Calculated properties

* Ba3SrNb2O9 in P63/mmc, +3% biaxial strain in the (0001) plane: SevenNet-l3i5 (machine-learned potential) strain energy 14.53 meV per atom, average of the two in-plane principal stresses (tension taken as positive) 4.358 GPa